First-principles data

Crystal  Symmetry  System  Theory  Result
CoTi  P4/mmm  -  RPBE  density of states within about 0.4 eV of the Fermi energy 0.894 states/eV per atom; DOS spin polarization near E<sub>F</sub> 38.00 %; largest local spin magnetic moment μ<sub>spin</sub> 1.023 Bohr magnetons
Co<sub>2</sub>Sb  P4/nmm  -  PET-OMat-S (machine-learned potential)  C<sub>44</sub> 35.86 GPa
Al2Ni  P-3m1  (11-20) surface, 8.3 Å film  MACE-MPA-0 (machine-learned potential)  γ<sub>surf</sub> 1.28 J/m^2
Co3Ge2  P-6m2  (11-20) surface, 5.9 Å film  DFT (PBE)  magnetization M 0.58 μ_B/atom
Mo<sub>2</sub>CrTi<sub>3</sub>N<sub>6</sub>  P-6  -  r2SCAN meta-GGA  magnetization M 0.08 μ_B/atom
SnGeO4  Cmmm  (010) surface, 9.8 Å film  PBE+D3(BJ)  ionization potential 7.12 eV
CdZn<sub>3</sub>Mg<sub>2</sub>O<sub>6</sub>  Cm  -  r2SCAN meta-GGA  density 5.021 g/cm^3; average nearest-neighbour interatomic distance 1.980 Å; a 17.07 Å; b-axis lattice constant 3.268 Å; c 5.696 Å; interaxial angle β in the conventional cell 109.4 °
TiSi<sub>2</sub>O<sub>6</sub>  C222  -  HSE06 hybrid DFT  theoretical band gap E<sub>g</sub> 5.82 eV